Calculated properties

We ran MGGAC on Ga₂Au₂Ba in I4/mmm and found that its calculated bandgap energy is 0.00 eV.